First-principles data

Q: What does r2SCAN+U give for Pt$_3$FeO$_6$ (Cmmm)?
A: The mass density is 10.85 g/cm3.

Q: What does PBE give for SnCrCa$_2$O$_6$ (P2$_1$/c)?
A: The mass density is 4.89 g/cm3, the formation energy with respect to competing phases is 67 meV/atom, the atomisation energy per atom is 5.25 eV/atom and the DOS at the Fermi level is 0.45 per eV per atom.